Computed values

When the Li2O (001) surface [P4_2/mnm, #136] (slab thickness = 13.8 Å) is calculated with HISS, the E_vac − E_CBM is 1.23 eV.
When the RhAl3S6 (11-20) surface [R-3, #148] (slab thickness = 9.0 Å) is calculated with DFT-HSE06, the E_vac − E_CBM is 5.54 eV.
We ran DFT-r2SCAN on the K3Na3Bi2 (11-20) surface [P3m1, #156] (slab thickness = 5.6 Å) and found that its E_vac − E_CBM is 2.07 eV.
We ran DFT-HSE06 on Cl substituting for Br (next to 3 Na and 3 Sn) in a sheet of NaSnBr3 (1 in 12) and found that its E_vac − E_CBM is 3.74 eV.
We ran HISS on the (11-20) surface of Na2TiTeO6 [R-3] (10.8 Å film) and found that its E_vac − E_CBM is 3.90 eV.
When the LaSnSbO6 (11-20) surface [P312, #149] (slab thickness = 5.3 Å) is calculated with DFT-HSE06, the E_vac − E_CBM is 4.08 eV.
We ran DFT-HSE06 on the (100) surface of Ga2BAs2Sb [Imm2] (3.9 Å film) and found that its E_vac − E_CBM is 3.54 eV.
When the InAlPAs (100) surface [Pmn2_1, #31] (slab thickness = 4.1 Å) is calculated with HSE06@PBE, the E_vac − E_CBM is 3.44 eV.
We ran DFT-HSE06 on the (010) surface of Cu2ZnSnSeTe3 [Cm] (12.7 Å film) and found that its E_vac − E_CBM is 4.22 eV.
We ran DFT-PBEsol on the Zr2PtSi2 (100) surface [P4/mbm, #127] (slab thickness = 6.3 Å) and found that its E_vac − E_CBM is 3.74 eV.
When the KCd2Zn2As3 (11-20) surface [R-3m, #166] (slab thickness = 10.5 Å) is calculated with DFT-r2SCAN, the E_vac − E_CBM is 3.55 eV.
When the SrZrPI (11-20) surface [R3m, #160] (slab thickness = 4.0 Å) is calculated with HSE12s (remark: doubtful: this k-mesh is coarse for a metal), the E_vac − E_CBM is 2.59 eV.
When a two-dimensional crystal of Hf3ZrS2Se6 is calculated with DFT-PBEsol, the E_vac − E_CBM is 5.15 eV.
When a two-dimensional crystal of Ge2Sb2Se5 [P-3m1, #164] (N = 2 layers) is calculated with DFT-r2SCAN, the E_vac − E_CBM is 4.56 eV.
We ran DFT-HSE06 on the (001) surface of FrGaS2 [C2/c] (8.2 Å film) and found that its E_vac − E_CBM is 2.26 eV.
When a two-dimensional crystal of CoAlCl6 [C2, #5] (N = 3 layers) is calculated with HISS, the E_vac − E_CBM is 4.91 eV.
We ran r2SCAN+D3(BJ) on a sheet of ScTaO4 [P2/m] (3 layers) and found that its E_vac − E_CBM is 4.34 eV.
We ran DFT-HSE06 on the CaHOAt (010) surface [C2/m, #12] (slab thickness = 6.2 Å) and found that its E_vac − E_CBM is 1.96 eV.
We ran DFT-PBEsol on the AgAlSe2 (11-20) surface [P3m1, #156] (slab thickness = 3.7 Å) and found that its E_vac − E_CBM is 3.38 eV.
We ran DFT-HSE06 on the Ca2Hf3O8 (100) surface [C2/m, #12] (slab thickness = 10.5 Å) and found that its E_vac − E_CBM is 0.63 eV.
We ran DFT-r2SCAN on the anti-Ruddlesden-Popper Na4OI2 (100) surface (slab thickness = 9.3 Å) and found that its E_vac − E_CBM is 1.87 eV.
When the (010) surface of Nb2Te3 [C2/m] (3.6 Å film) is calculated with DFT-r2SCAN, the E_vac − E_CBM is 4.50 eV.
When the (100) surface of ZnP2 [Pna21] (18.4 Å film) is calculated with r2SCAN+D3(BJ), the E_vac − E_CBM is 3.56 eV.
We ran DFT-r2SCAN on the (101) surface of BaAl2Te4 [P4/nbm] (7.8 Å film) and found that its E_vac − E_CBM is 3.22 eV.
When the (001) facet of roterbärite (CuPdBiSe3) (slab thickness = 13.3 Å) is calculated with rMS-RPBEl, the E_vac − E_CBM is 4.15 eV.
When the MgRuO4 (001) surface [P2_1/c, #14] (slab thickness = 5.0 Å) is calculated with HSE12s (remark: doubtful: this k-mesh is coarse for a metal), the E_vac − E_CBM is 5.32 eV.
When the (101) surface of BiNbO4 [I41/a] (9.6 Å film) is calculated with HSE12, the E_vac − E_CBM is 2.20 eV.
When the PtFeO2 (11-20) surface [R-3m, #166] (slab thickness = 5.6 Å) is calculated with DFT-HSE06 (remark: doubtful), the E_vac − E_CBM is 4.53 eV.
When the Pb4SSe3 (010) surface [C2/m, #12] (slab thickness = 10.7 Å) is calculated with SCAN, the E_vac − E_CBM is 4.23 eV.
When the Ag2GeTe3 (010) surface [Cc, #9] (slab thickness = 6.7 Å) is calculated with DFT-PBEsol, the E_vac − E_CBM is 4.98 eV.
When the CsAuTeSe2 (001) surface [C2/c, #15] (slab thickness = 3.6 Å) is calculated with PBEsol+D3, the E_vac − E_CBM is 2.83 eV.
We ran r2SCAN+SOC on the BaThSb2 (11-20) surface [R-3m, #166] (slab thickness = 11.5 Å) and found that its E_vac − E_CBM is 3.29 eV.